Formula  Symmetry  Case  Functional  Remark  Overall reaction energy per atom removed [eV]
β-ZrF4(100)  -  reaction Zr* + 4 F* + NMe3(g) → Zr vacancy + ZrF4(NMe3)(g) at a top Zr atom (originally bonded to 6 F), 1.54 nm² cell  rev-vdW-DF2//r²SCAN+rVV10  not checked against measurements  1.51
NiF2 (bulk)  P42/mnm  etch reaction NiF2(s) + 2 HI(g) → NiI2(g) + 2 HF(g)  ωB97M-V//r²SCAN+rVV10  only r2SCAN+rVV10 has a lab check's verdict  2.04
(10-14) MnCl2  -  reaction Mn* + 2 Cl* + H2O(g) → Mn vacancy + MnCl(OH)(g) + HCl(g) at a top Mn atom (originally bonded to 5 Cl), 1.58 nm² cell  r²SCAN+rVV10  this method missed its lab check on which materials etch  3.68
ScF3(100) at its fivefold site  -  reaction Sc* + 3 F* + 3 Hdmae(g) → Sc vacancy + Sc(dmae)3(g) + 3 HF(g) (dmae = 2-dimethylaminoethoxide) at a top Sc atom (originally bonded to 5 F), 1.62 nm² cell  r²SCAN+rVV10  this method missed its lab check on which materials etch; includes a rearrangement of the surface; the vacancy's form may be peculiar to r2SCAN+rVV10  5.28